| crystal | symmetry | case | method | remark | surface energy per unit area [J m-2] |
|---|---|---|---|---|---|
| monoclinic ordered Ge0.25Si0.75O2 | Cc, No. 9 | (111) surface plane | r2SCAN | may be polar | 2.15 |
| trigonal Al2S3 | P31c, No. 159 | (10-11) surface plane | r2SCAN+rVV10 | perhaps lowered by a distortion | 0.86 |